Q: What does PW91 give for zinc-blende Si0.5Ge0.5 (110) (slab thickness 4.0 Å, H-passivated) (remark: doubtful: it includes the strain energy of another functional's geometry)?
A: The surface energy γ relative to the bulk crystal and gas-phase H2 is 0.088 J m-2.

Task: estimate the GGA-PBE result for the (010) surface of Si3Ge (Imm2) (6.4 Å film, hydrogen-capped).
Answer: surface energy γ relative to the bulk crystal and gas-phase H2 0.183 J m-2

Q: What does GGA-PBEsol give for wurtzite silicon carbide (10-10) (slab thickness 13.3 Å, H-passivated)?
A: The surface energy γ relative to the bulk crystal and gas-phase H2 is 0.010 J m-2.

Task: estimate the PET-MAD-S 1.6 (machine-learned potential) result for the (111) facet of Si (silicon) (slab thickness 15.8 Å, H-passivated).
Answer: surface energy γ relative to the bulk crystal and gas-phase H2 0.206 J m-2

Q: What does GGA-PBE give for the (10-10) surface of R8 Ge (R-3) (9.4 Å film, hydrogen-capped)?
A: The surface energy γ relative to the bulk crystal and gas-phase H2 is 0.350 J m-2.

Q: What does PET-OMAD-S (machine-learned potential) give for ordered Sn0.5Ge0.5 (100) (Pmma, #51) (slab thickness 10.8 Å, H-passivated)?
A: The surface energy γ relative to the bulk crystal and gas-phase H2 is 0.341 J m-2.

Q: What does PET-MAD-S 1.6 (machine-learned potential) give for the (111) facet of diamond (carbon) (slab thickness 18.5 Å, H-passivated)?
A: The surface energy γ relative to the bulk crystal and gas-phase H2 is -0.774 J m-2.